Computed values

Formula, Symmetry, System, Theory, Result
La2CoAg, P2_1/m, [010] axis strained uniaxially by +1.5%, PBEsol, electronic DOS in a window of about ±0.2 eV centered on the Fermi energy 0.741 states/eV per atom
SrPtNi4, P-6m2, -, PBEsol+SOC, electronic DOS in a window of about ±0.2 eV centered on the Fermi energy 1.328 states/eV per atom; highest spin moment of any atom 0.363 μB; max. abs. orbital moment on a single atom 0.047 μB